DFT results

| Formula | Symmetry | Theory | Elastic Debye temperature [K] |
|---|---|---|---|
| InB2P2Sb | P3m1, no. 156 | DFT-PBEsol | 389.1 |
| CaCd | Pnma, no. 62 | DFT-r2SCAN | 194.7 |